Computed values

IrO2 (space group Pa-3), (210) surface | DFT (r2SCAN) | surface formation energy: 2.21 J/m^2
(100)-oriented bismuth pyrotitanate surface (space group Ima2) | DFT (r2SCAN) | surface formation energy: 0.92 J/m^2
BaNi2P8 (space group I4/mmm), (111) surface, no spin | DFT (r2SCAN) (remark: perhaps lowered by a distortion) | surface formation energy: 0.29 J/m^2
TaNb6Al (space group Pm-3), (312) surface | DFT (r2SCAN) | surface formation energy: 2.53 J/m^2
(107)-oriented Zn₄Zr₅ surface (space group I4/mmm) | DFT (r2SCAN) | surface formation energy: 1.86 J/m^2
(011̄5)-oriented In₂KSb₂ surface (space group R3̄m) | r2SCAN+rVV10 | surface formation energy: 0.28 J/m^2
ScTiRu2 (space group P4/mmm), (212) surface | DFT-PBEsol | surface formation energy: 2.59 J/m^2
(012)-oriented tricalcium tungstate surface (space group Pc) | r2SCAN+U (remark: may be polar) | surface formation energy: 1.17 J/m^2
(112)-oriented ordered Cd₀.₅Zn₀.₅P₂ surface (space group P4₁) | DFT (r2SCAN) (remark: may be polar) | surface formation energy: 0.75 J/m^2
(112̄0)-oriented BiO₅YZr surface (space group R3m) | r2SCAN+rVV10 | surface formation energy: 0.79 J/m^2
(001)-oriented Er₂HfS₅ surface (space group Pnma) | r2SCAN+rVV10 | surface formation energy: 0.72 J/m^2
(111)-oriented Au₃Mg₆Sn surface (space group P4/mmm) | DFT-PBEsol (remark: perhaps lowered by a distortion) | surface formation energy: 0.82 J/m^2
(101̄1)-oriented Al₃OsTa₂ surface (space group P6₃/mmc) | DFT-PBEsol | surface formation energy: 2.42 J/m^2
(202̄3)-oriented CsCu₃Se₃ surface (space group P6₃/mcm) | r2SCAN+rVV10 | surface formation energy: 0.20 J/m^2
(120)-oriented Ag₂CuPSe₄ surface (space group Pmn2₁) | DFT (r2SCAN) (remark: perhaps lowered by a distortion) | surface formation energy: 0.19 J/m^2
(101̄0)-oriented nickel(II) dichromate surface (space group P6₃/m) | r2SCAN+U | surface formation energy: 0.32 J/m^2
(110)-oriented PtSbSe surface (space group P2₁3) | DFT (LDA) | surface formation energy: 0.84 J/m^2
La13Bi11O24Se12 (space group Amm2), (302) surface | DFT (r2SCAN) (remark: may be polar) | surface formation energy: 0.84 J/m^2
(101̄1)-oriented C14 Be₂W surface | DFT (r2SCAN) | surface formation energy: 3.65 J/m^2
(104)-oriented CuTiV₂ surface (space group P4/nmm) | DFT (r2SCAN) | surface formation energy: 2.23 J/m^2
(001)-oriented Al₂P₄Sr₃ surface (space group C2/c) | r2SCAN+rVV10 | surface formation energy: 0.86 J/m^2
Ca3Be3Te2O12 (space group Ia-3d), (110) surface | DFT (r2SCAN) (remark: may be polar) | surface formation energy: 1.30 J/m^2
(110)-oriented GeIn₄Te₅ surface (space group I4/m) | r2SCAN+rVV10 | surface formation energy: 0.43 J/m^2
(001)-oriented AsCsS surface (space group C2/m) | r2SCAN+rVV10 | surface formation energy: 0.24 J/m^2
(001)-oriented B₂Ta₅W₄ surface (space group P4/mbm) | DFT (r2SCAN) | surface formation energy: 3.36 J/m^2
(112̄0)-oriented AlCo₄Mn₂Si surface (space group R3̄m) | DFT (r2SCAN) | surface formation energy: 2.41 J/m^2
(0001)-oriented ordered Ge₀.₂₅Si₀.₇₅ surface (space group R3̄m) | DFT (r2SCAN) | surface formation energy: 1.48 J/m^2
(100)-oriented ordered Mg₀.₅Zn₀.₅Sb₂ surface (space group P2₁/c) | r2SCAN+rVV10 | surface formation energy: 0.37 J/m^2
(121)-oriented Fe₂O₅Sr₂ surface (space group Pbam) | DFT (r2SCAN) | surface formation energy: 1.12 J/m^2
(331)-oriented LuPb₃ surface (space group Pm3̄m) | DFT (r2SCAN) | surface formation energy: 0.43 J/m^2
(201)-oriented CdNi surface (space group P4/mmm), NSP calculation | DFT (r2SCAN) | surface formation energy: 1.28 J/m^2
(100)-oriented rock-salt tin monotelluride surface (space group Fm3̄m) | r2SCAN+rVV10 | surface formation energy: 0.35 J/m^2